| crystal | space group | system | method | result |
|---|---|---|---|---|
| wurtz-kesterite Ag2CdS4Sn | - | - | r2SCAN+rVV10 shifted to the HSE06 gap | calculated blueshift of the absorption onset from the bandgap 0.04 eV; optical absorption edge at 10 μm⁻¹ (direct transitions only) 2.80 eV; optical absorption coefficient for vertical transitions at a wavelength of 589 nm 5.9 per μm; photovoltaic efficiency limit of a 0.5 μm film from direct optical transitions 29.1 % |
| C10H8CdN6Se2 | P21/c | - | r2SCAN+rVV10 | electron effective mass mn* (density of states) 8.0 m₀; CB effective density of states at 300 K 5.6e+20 cm^-3; energy separation to the next conduction band 0.00 eV; valence-band hole effective mass 2.6 m₀; effective hole mass for density of states calculations 2.4 m₀; effective density of states for holes at T = 300 K 9.5e+19 cm^-3 |
| RhSZr3 | Cmcm | - | r2SCAN | spectral position of the reflectivity minimum 430 nm; minimum reflectance of the dip 40 % |
| Ni8Pt3W | Pm | - | r2SCAN | average W Bader charge 0.90 e; average Ni Bader charge 0.11 e; average Pt Bader charge -0.60 e |
| HoRbSSe | R3m | - | r2SCAN+rVV10 | effective mass of electrons 0.52 m₀ |
| Sc5Zr | Amm2 | - | r2SCAN | Fermi-level DOS projected onto Sc 3d orbitals (per eV per Sc atom) 0.91; Fermi-level DOS projected onto Zr 4d orbitals (per eV per Zr atom) 1.15 |
| Cu3PtSr4 | Pmm2 | - | r2SCAN | mean atoms-in-molecules (AIM) basin volume for Sr 22.6 Å³; mean atoms-in-molecules (AIM) basin volume for Pt 37.2 Å³; mean atoms-in-molecules (AIM) basin volume for Cu 31.2 Å³ |
| LiNaO2Pd | Imm2 | - | r2SCAN | effective electron mass in the a direction 0.67 m₀; electron effective mass along c 1.2 m₀; me*[010] 4.0 m₀ |
| BO8RbSi3 | C2 | - | r2SCAN | V/N 13 Å³ per atom |
| Np3Rb4S8Sc | R-3m | - | r2SCAN+rVV10 | effective hole mass parallel to the ab plane 0.88 m₀; m*h,∥c 15 m₀ |
| CoGa2Sc2 | C2/m | - | r2SCAN | (ρλ)_max (worst transport axis) 65.1 ×10⁻¹⁶ Ω m² |
| IrSc6Sn2 | P-62m | Mössbauer hyperfine parameters of 119Sn | r2SCAN | isomeric shift of Sn referred to CaSnO3 or SnO2 1.78 mm/s; Sn Mössbauer ΔEQ -0.89 mm/s; Sn-site Vzz 10.7 ×10²¹ V/m²; EFG asymmetry (Sn) 0.00 |